First-principles data

Hg4Zn2Se3Te3 (Pm) / DFT (PBEsol) / minimum distance from Zn to its nearest neighbors 2.459 Å / distance from Zn to its farthest first-shell neighbor 2.660 Å
HfGeSi2O8 (I-4m2) / MS2 / volume 10.1 Å3/atom